DFT results

DFT (r2SCAN) predicts that Ta in an interstitial position in diamond cubic elemental silicon [#227] (defect charge of -1) (remark: such values missed their lab check; one k-point can split like atoms by about 0.3 eV; the frozen core may make Si's shifts 10 to 20% too large) has an initial-state Si 2p binding-energy shift from the perfect crystal (one atom 2.4 Å from the defect's centre) of 0.10 eV, an initial-state Si 2p binding-energy shift from the perfect crystal (mean over 3 atoms 2.5 Å from the defect's centre) of 0.10 eV, an initial-state Si 2p binding-energy shift from the perfect crystal (mean over 6 atoms 2.8 Å from the defect's centre) of -0.21 eV, an initial-state Si 2p binding-energy shift from the perfect crystal (mean over 9 atoms 4.5 Å from the defect's centre) of -0.23 eV and an initial-state Si 2p binding-energy shift from the perfect crystal (mean over 3 atoms 4.7 Å from the defect's centre) of -0.25 eV.